S substituting for Al at the coincidence interface of NiAl(110) with two sheets of graphene, one solute atom per 1.04 nm², matched at 9:20 surface cells, rotated by 30°, graphene strained by 0.8% and -1.2% by r2SCAN+rVV10 (remark: the same calculation in r2SCAN missed its lab check; an idealized interface, with no sites tried inside the graphene) → Rice-Wang change in work of separation per solute atom, solute on the NiAl fracture surface (negative if embrittling) -0.03 eV, change in work of separation per unit area, solute on the NiAl fracture surface 0.00 J m-2
bare amorphous InGaZnO4, Cl atom (bonded to Zn, and to Zn of the surface) of intact adsorbed ZnCl2, coverage 0.86 per nm² by r2SCAN ΔSCF on r2SCAN+rVV10 geometries (remark: not checked against measurements; one small patch, and a learned potential made the glass) → Cl 2p3/2 BE shift (reference: Cl attached to Zn in ZnCl2 vapor) -0.96 eV, initial-state component of the Cl 2p3/2 binding energy shift with respect to Cl bound to Zn in gaseous ZnCl2 0.56 eV, Cl 2p3/2 final-state shift (screening part only) vs. Zn-bonded Cl in ZnCl2(g) -1.52 eV
unsupported 2-cation-layer ZrO2 (-111) slab cleaved from the monoclinic P21/c phase, in-plane lattice: relaxed, reference area: as cut, surfaces: bare by r2SCAN+rVV10 (remark: not checked against measurements) → average bond length d_avg of surface O coordinated to 2 metal atoms 1.97 Å, average Bader charge on surface O atoms bonded to 2 cations -1.21 e, average bond length d_avg of surface O coordinated to 3 metal atoms 2.13 Å, average Bader charge on surface O atoms bonded to 3 cations -1.33 e, average bond length d_avg of surface O coordinated to 4 metal atoms 2.18 Å, average Bader charge on surface O atoms bonded to 4 cations -1.36 e
Al(N(CH3)2)Cl_ads → Al(N(CH3)2)_ads + Cl_ads on Al3Ti(110) (Al termination) by harmonic transition-state theory on rev-vdW-DF2 (remark: this method missed its lab check on barriers) → log10(k1/s⁻¹), forward step, T = 200 °C 3.7, log10(k1/s⁻¹), forward step, T = 300 °C 5.3, log10(k1/s⁻¹), forward step, T = 400 °C 6.4, base-10 logarithm of the per-site reverse rate constant in s⁻¹ at 300 °C and unit coverages 13.0
Pd1 Y1 Zn1 (Pnma), crystal structure from r2SCAN, cell edges b, a, c in order of increasing length by r2SCAN + Boltzmann transport with a constant mean free path (remark: this method missed its lab check; so anisotropic that a polycrystal's value can lie far from the mean) → ordinary Hall coefficient for B ∥ a and ωcτ ≪ 1 at 295 K (RH < 0 for electrons) 2.00 ×10⁻¹⁰ m³/C, normal Hall coefficient at 295 K (low field along b, negative for n-type conduction) 1.72 ×10⁻¹⁰ m³/C, 295 K low-field ordinary Hall coefficient (B along c, electrons negative, holes positive) 2.54 ×10⁻¹⁰ m³/C, ordinary ⟨RH⟩ (295 K, B → 0, orientation average) 2.09 ×10⁻¹⁰ m³/C
an adlayer of iPr-dad on Co(0001), 1.33 nm² cell, iPr-dad: 1,4-diisopropyl-1,4-diazabutadiene by RPBE//rev-vdW-DF2 (remark: not checked against measurements; a forced packing, past saturation) → adsorption energy per adsorbate averaged over the adlayer, 3.0 per square nanometre, negative if bound 2.71 eV
reaction Ta(N(CH3)2)5(g) + 49/2 SiH2Cl2(g) → TaSi2(s) + 4 SiHCl3(g) + 37/2 SiCl2(g) + 10 H2(g) + 10 CH4(g) + 5 NH3(g) by optB88-vdW//rev-vdW-DF2 (remark: this method missed its lab check, putting depositions too far uphill) → electronic contribution to the reaction energy 16.26 eV, Gibbs reaction energy at 200 °C, all gases at 1 bar each 1.24 eV, Gibbs reaction energy at 300 °C, all gases at 1 bar each -1.85 eV, Gibbs reaction energy at 400 °C, all gases at 1 bar each -4.91 eV
NiAl (Pm-3m), free-standing 0.74 nm thick (111) film, 9 atomic layers, both faces Al-terminated by RPBE on rescaled r2SCAN geometries (remark: not checked against measurements) → energy ΔE above the bulk crystal at T = 0 K with Al metal as the reservoir for atoms in excess of stoichiometry 0.284 eV atom⁻¹, surface energy per nominal area at 0 K (excess atoms referenced to Al metal) 1.39 J m-2
HCl adsorbed on the Ir(111) surface precovered with 5.8 × 10^14 I atoms/cm², simulation cell of 1.03 nm² in the surface plane by r2SCAN+rVV10//rev-vdW-DF2 (remark: the same calculation in rev-vdW-DF2 missed its lab check on clean surfaces) → adsorption energy E_ads (negative = bound) -0.53 eV
180° domain wall on the (21-30) plane in wurtzite ZnO, IDB* inversion domain boundary, kinks every 2½ unit cells, wall step by motion of these kinks, biaxial strain of -1% normal to the c axis by PBEsol (remark: not checked against measurements) → EDW 194.8 mJ/m², activation energy per unit area for moving the entire domain wall one step 99.2 mJ/m², domain-to-domain polarization change, ΔP 179.2 μC cm⁻²
NH2/NH-terminated amorphous Si3N4 after structural rearrangement, one impact of a neutral 25 eV Ar atom, incident along the normal, aimed at a point 0.1 Å from the highest Si atom, on a line that passes 0.60 Å from H 0.7 Å above the top and 0.66 Å from N at the top, slab at 0 K by r2SCAN molecular dynamics (remark: the total energy wasn't well conserved; one trajectory, not a mean; a learned potential made the glass) → E_kin of the remaining atoms at the final time step (347 fs) 6.68 eV, increase in potential energy at the end of the 347 fs run 9.08 eV, E_diss (damping into the surrounding solid, end of the 347 fs run) 8.32 eV
NHNH* → 2 NH* on Rh(211) by harmonic transition-state theory on RPBE//rev-vdW-DF2 → log10(k1/s⁻¹), forward step, T = 200 °C 5.9, log10(k1/s⁻¹), forward step, T = 300 °C 7.3, log10(k1/s⁻¹), forward step, T = 400 °C 8.2, base-10 logarithm of the per-site reverse rate constant in s⁻¹ at 300 °C and unit coverages -4.4, log10 of the reaction probability per gas-surface collision at 300 °C 0.0
amorphous Si36N22C28H54 (SiCN:H, [H] = 39 at.%), reaction Si-H + H2 → Si-H + H2 of one molecule with one Si-H bond, at the bond with the most stable TS found by r2SCAN on r2SCAN+rVV10 geometries (remark: barely checked against measurements; the glass is a bond-switching model; probably about 0.2 eV too low, to judge by coupled cluster on molecules) → activation energy relative to the molecule's lowest-energy state next to the bond 1.61 eV
an isolated pair of neutral Ne and Sc atoms, lowest electronic state found, relative to the separate atoms by scalar-relativistic r2SCAN (remark: not checked against measurements) → two-body interaction energy at 2.6 Å separation 0.164 eV, two-body interaction energy at 2.8 Å separation 0.109 eV, two-body interaction energy at 3 Å separation 0.070 eV, two-body interaction energy at 3.25 Å separation 0.038 eV
gaseous V(OH)3, name: trihydroxovanadium by ωB97X-D3(BJ) → Hirshfeld charge on V 0.59 e, least positive Hirshfeld partial charge on a hydroxide ligand -0.21 e, maximum Hirshfeld group charge q(OH) of an individual hydroxo ligand -0.18 e, Hirshfeld ρs(V) 1.93, lowest net Hirshfeld spin on a coordinated OH group 0.01, highest sum of Hirshfeld atomic spin populations over one hydroxo ligand 0.04
MgF2(110), reaction Mg* + F* + CH3OH(g) → Mg(OCH3)* + HF(g) at a top Mg atom (originally bonded to 5 F), 1.58 nm² cell by r2SCAN+rVV10 (remark: not checked against measurements) → energy change on ligand uptake 0.65 eV
an adlayer of Cp on Al-terminated Al3Ta(110), 1.4 nm² cell by optB88-vdW//rev-vdW-DF2 (remark: not checked against measurements; a forced packing, past saturation) → average formation energy per adsorbate at a coverage of 5.0 nm⁻², relative to gas-phase CH4 and H2 5.84 eV
aqueous Si–N bond cleavage by HF at a Si(NH2)-NH corner site of the Si4(NH)6 cage model of silicon nitride (other corners H-terminated), 3 extra explicit H2O, [etchant] = 1 M, direct route, no adduct by r2SCAN-D4/SMD//B3LYP-D4 (remark: this method missed its lab check; the change with temperature is unreliable; ωB97M-V's Si-N barriers are far below those from measured etch rates) → log10(k_Eyring/s⁻¹) per bond at 80 °C with 1 mol/L etchant 10.4
B interstitial at the Σ9 [1-10](114) symmetrical tilt boundary in bcc W, GB coverage of one B atom per 0.21 nm², uniaxial strain along the GB normal at 0 K with no lateral strain, 34-site bicrystal supercell, shortest dimension 4.5 Å, 13 Å between GBs, zero strain at the solute-free bicrystal length, positive in tension by PBEsol (remark: not fully relaxed) → axial stress at an applied strain of 21.75% 32.2 GPa, axial stress at an applied strain of 22.5% 31.8 GPa, axial stress at an applied strain of 24% 32.6 GPa
Rh(CH2CHCH2)2* → Rh(CH2CHCH2)(CH2CCH2)* + H* step on the Si-terminated RhSi(011) slab (MnP prototype, axes b < a < c) by rev-vdW-DF2 (remark: the barrier may be too low, as DFT didn't follow the whole path) → TS C···H distance (bond cleavage) 1.66 Å, magnitude of the imaginary frequency at the transition state in the rigid-slab approximation 651 cm-1, net Bader charge of the adsorbate at the transition state -1.17 e, ZPVE correction to the forward barrier height -0.15 eV
cyclo[C(CHC)CCCHCHCH] adsorbed on Ru(10-11) by rev-vdW-DF2 → net charge of the adsorbed species by Bader analysis -1.27 e, adsorption-induced work function change at a coverage of one adsorbate per 0.93 nm² -0.76 eV, harmonic ν_max of the adsorbate 3074 cm-1
Cu on Ni's site in amorphous Ni50Zr50, mean over sites by RPBE on r2SCAN geometries (remark: not checked against measurements; a learned potential made the glass; only 1 site gave a value; sites were chosen for an easy hop of the host's atom) → solute–vacancy binding energy for an adjacent Ni vacancy (positive = attraction) -0.02 eV, vacancy exchange barrier with a neighboring Ni vacancy 0.53 eV
trigonal YOF, interstitial molybdenum by DD-RSH-CAM (remark: a lower state may be missing; less sure for a partly filled d or f shell; the host's gap may be too wide; this method missed its lab check) → (4+/3+) thermodynamic transition level above the valence band edge 3.20 eV, (4+/3+) thermodynamic transition level below the conduction band edge 5.33 eV, (3+/2+) thermodynamic transition level above the valence band edge 3.46 eV, (3+/2+) thermodynamic transition level below the conduction band edge 5.07 eV, (2+/+) thermodynamic transition level above the valence band edge 5.39 eV, (2+/+) thermodynamic transition level below the conduction band edge 3.14 eV
amorphous SiO2 with 4.1 OH per nm², MoCl5 adsorbed on a full inhibitor layer of methanesulfonic acid (bound by MeSO3H + OH* → CH3SO3* + H2O; 3.4 per nm²), 1.45 nm² cell by rev-vdW-DF2//r2SCAN+rVV10 (remark: not checked against measurements; one patch of a glass that a learned potential made; the slab has a lower form) → adsorption energy for molecular (undissociated) adsorption, negative if favourable -0.61 eV